Calculated properties

AlIn₂F₅ (space group P4/mmm) by DFT-r2SCAN => formation enthalpy -2.8 eV/atom
vanadium oxydifluoride (VOF₂) (space group Cc) by r2SCAN+U => formation enthalpy -2.9 eV/atom
Na2LiTlBr4 (space group Cmcm) by r2SCAN+rVV10 => formation enthalpy -1.5 eV/atom
PdFeSc₄ (space group C2/c) by DFT-r2SCAN => formation enthalpy -0.3 eV/atom
SrCa3GeSi3 (space group Pmm2) by DFT-r2SCAN => formation enthalpy -0.6 eV/atom
ordered YAs₀.₅P₀.₅ (space group R3̄m) by DFT-r2SCAN => formation enthalpy -1.8 eV/atom
Cu₄La₅As₄O₄Cl₂ (space group I4/mmm) by DFT-r2SCAN => formation enthalpy -2.1 eV/atom
BaSI (space group C2/m) by r2SCAN+rVV10 => formation enthalpy -1.9 eV/atom
CsTeS2 (space group P2/c) by r2SCAN+rVV10 => formation enthalpy -0.6 eV/atom
PdMgPr₂O₆ (space group P2₁/c) by DFT-r2SCAN => formation enthalpy -2.6 eV/atom
La2Sc2Ge2O (space group I4/mmm) by DFT-r2SCAN => formation enthalpy -1.7 eV/atom
Ga₂ZnPt₂La (space group P3̄m1) by DFT-r2SCAN => formation enthalpy -0.9 eV/atom
C₁₃H₁₄CdCl₂N₂ (space group P2/c) by r2SCAN+rVV10 => formation enthalpy -0.2 eV/atom
In₂CaTe₄ (space group Cccm) by r2SCAN+rVV10 => formation enthalpy -0.8 eV/atom
Y₂AsSe (space group P4/mmm) by DFT-r2SCAN => formation enthalpy -2.0 eV/atom
HgCl2·H2O (space group Cmc21) by r2SCAN+rVV10 => formation enthalpy -0.9 eV/atom
RhV₁₅ (space group Pm3̄m) by DFT-r2SCAN => formation enthalpy -0.1 eV/atom
AlPtU (space group P6̄2m) by DFT-r2SCAN => formation enthalpy -0.9 eV/atom
Tb2GeBr2 (space group P-3m1) by r2SCAN+rVV10 => formation enthalpy -1.7 eV/atom
Hf3ZrRh4 (space group R-3m) by DFT-r2SCAN => formation enthalpy -0.9 eV/atom
CrGaSe₃ (space group Cmc2₁) by r2SCAN+rVV10 => formation enthalpy -0.8 eV/atom
Nb₃C (space group Pmmn) by DFT-r2SCAN => formation enthalpy -0.4 eV/atom
La2MgIrO6 (space group R-3) by DFT-r2SCAN => formation enthalpy -2.8 eV/atom
Ni2PdF8 (space group C2/m) by r2SCAN+U => formation enthalpy -1.9 eV/atom
Pd₅Sr₂Ge₃ (space group Ibam) by DFT-r2SCAN => formation enthalpy -0.7 eV/atom
BiPtSr (space group Pnma) by r2SCAN+rVV10 => formation enthalpy -0.9 eV/atom
Ru₂MnZr (space group P4/mmm) by DFT-r2SCAN => formation enthalpy -0.4 eV/atom
U₂CeRb₃Se₆ (space group C2/m) by r2SCAN+rVV10 => formation enthalpy -1.8 eV/atom
PtBa₄SBr₂ (space group P2/m) by r2SCAN+rVV10 => formation enthalpy -1.8 eV/atom
Sr6PtAg2N (space group P21/c) by DFT-r2SCAN => formation enthalpy -0.5 eV/atom
VLiK₂Br₆ (space group C2/m) by r2SCAN+U+rVV10 => formation enthalpy -1.6 eV/atom
C₂₆H₃₂N₆NiO₈ (space group P1̄) by r2SCAN+rVV10 => formation enthalpy -0.2 eV/atom